Computed values

Task: estimate the r²SCAN+rVV10 result for a surface Al atom (bonded to 6 Ni and 4 Al, and to Br of the adsorbate; level with the adsorbate-free surface's top heavy atom) beside adsorbed atomic Br on bare, unpassivated (110) NiAl (coverage 1.08 × 10¹⁴ cm⁻²).
Answer: minimum Al–Ni bond length 2.42 Å, longest Al-Ni bond distance 2.59 Å, shortest Al–Al bond length 2.84 Å, longest Al–Al bond length 2.98 Å and Al–Br bond length to the adsorbate 2.53 Å